{"formula": "SiMe2(NMe2)2 adsorbed on α-cristobalite SiO2(101) with 4.9 Si-CH3 per nm²", "case": "intact molecule, surface coverage 0.61 nm^-2", "xc": "r2SCAN+rVV10", "sum of the net atomic Bader charges over the adsorbate [e]": 0.02, "adsorption-induced vacuum level shift [eV]": -0.08}
{"formula": "Ru(CH3NC(CH3)NCH2)(Me-amd) adsorbed on Al-terminated RuAl(100)", "case": "Me-amd: N,N'-dimethylacetamidinate", "xc": "rev-vdW-DF2", "Bader net charge Q_ads [e]": -2.45, "change in work function due to adsorption of one adsorbate per 1.61 nm² [eV]": -0.54, "highest-frequency harmonic mode of the adsorbate [1/cm]": 3082}
{"formula": "PH2/Rh(111) adsorption system", "xc": "rev-vdW-DF2", "remark": "some starts fell apart, so it may be short-lived", "Bader net charge Q_ads [e]": 0.17, "change in work function due to adsorption of one adsorbate per 1.01 nm² [eV]": -0.38, "highest-frequency harmonic mode of the adsorbate [1/cm]": 2294}
{"formula": "SiF2/NiAl(110), clean surface", "case": "intact molecule, surface coverage 1.08 nm^-2", "xc": "r2SCAN+rVV10", "sum of the net atomic Bader charges over the adsorbate [e]": 0.02, "work function change upon adsorption [eV]": 0.36}
{"formula": "SiHF2 adsorbed on Ir(211)", "xc": "rev-vdW-DF2", "Bader net charge Q_ads [e]": 0.37, "change in work function due to adsorption of one adsorbate per 1.09 nm² [eV]": 0.26, "highest-frequency harmonic mode of the adsorbate [1/cm]": 2128}
{"formula": "EtOH adsorbed on bare β-Mo2N(001)", "case": "intact molecule, surface coverage 0.69 nm^-2", "xc": "r2SCAN+rVV10", "remark": "the surface is metastable, as it has a lower form", "sum of the net atomic Bader charges over the adsorbate [e]": -0.02, "work function change upon adsorption [eV]": -0.56}
{"formula": "atomic H adsorbed on bare Ge(100), with buckled dimers (p(2×2))", "case": "coverage 0.78 per nm²", "xc": "r2SCAN+rVV10", "sum of the net atomic Bader charges over the adsorbate [e]": -0.31, "adsorption-induced vacuum level shift [eV]": -0.01, "adsorbate spin magnetic moment from Hirshfeld partitioning (absolute value) [μ_B]": 0.00}
{"formula": "CNC adsorbed on Co(0001)", "xc": "rev-vdW-DF2", "Bader net charge Q_ads [e]": -1.04, "change in work function due to adsorption of one adsorbate per 0.85 nm² [eV]": 0.21, "highest-frequency harmonic mode of the adsorbate [1/cm]": 1101}
{"formula": "cyclo[CH2CH2CHCHCH] adsorbed on Ru(10-15)", "xc": "rev-vdW-DF2", "Bader net charge Q_ads [e]": -0.25, "change in work function due to adsorption of one adsorbate per 1.35 nm² [eV]": -0.43, "highest-frequency harmonic mode of the adsorbate [1/cm]": 3092}
{"formula": "CH3CO adsorbate on CoSi2(111), Si-terminated", "xc": "rev-vdW-DF2", "Bader net charge Q_ads [e]": -0.72, "change in work function due to adsorption of one adsorbate per 1.12 nm² [eV]": -0.41, "highest-frequency harmonic mode of the adsorbate [1/cm]": 3037}
{"formula": "Mo(CO)5/Mo(111) adsorption system", "xc": "rev-vdW-DF2", "remark": "some starts fell apart, so it may be short-lived", "Bader net charge Q_ads [e]": -3.42, "change in work function due to adsorption of one adsorbate per 1.55 nm² [eV]": 0.58, "highest-frequency harmonic mode of the adsorbate [1/cm]": 1941}
{"formula": "TiCl/γ-TiAl(110) (Al-terminated)", "xc": "rev-vdW-DF2", "Bader net charge Q_ads [e]": 0.33, "change in work function due to adsorption of one adsorbate per 1.37 nm² [eV]": 0.51, "highest-frequency harmonic mode of the adsorbate [1/cm]": 418}
{"formula": "TaF adsorbed on N-terminated ε-TaN(10-11)", "xc": "rev-vdW-DF2", "Bader net charge Q_ads [e]": 0.74, "change in work function due to adsorption of one adsorbate per 1.12 nm² [eV]": 0.43, "highest-frequency harmonic mode of the adsorbate [1/cm]": 628}
{"formula": "atomic H adsorbed on Si-terminated C54-TiSi2(111) precovered with 10.3 Cl per nm²", "case": "1.36 nm² cell", "xc": "rev-vdW-DF2", "remark": "the surface itself rearranges; the layer rearranges into a lower form than its reference; an adsorbed state may be short-lived; the layer has a lower arrangement that the search missed; may include a further rebuilding of the surface", "Bader net charge Q_ads [e]": -0.61, "adsorption-induced work function change [eV]": 0.01, "highest-frequency harmonic mode of the adsorbate [1/cm]": 1548}
{"formula": "ClF3 on Si0.5Ge0.5(100)-(2×1):H, one H on every dimer atom", "case": "intact molecule, surface coverage 0.82 nm^-2", "xc": "r2SCAN+rVV10", "remark": "one random arrangement of the alloy; at best metastable, as a reacted form is lower in r2SCAN+rVV10", "sum of the net atomic Bader charges over the adsorbate [e]": -0.45, "adsorption-induced vacuum level shift [eV]": 0.80}
{"formula": "CH3C(CH3)CH3 adsorbed on Si-terminated tetragonal WSi2(112)", "xc": "rev-vdW-DF2", "Bader net charge Q_ads [e]": -0.59, "change in work function due to adsorption of one adsorbate per 1.24 nm² [eV]": -0.23, "highest-frequency harmonic mode of the adsorbate [1/cm]": 2991}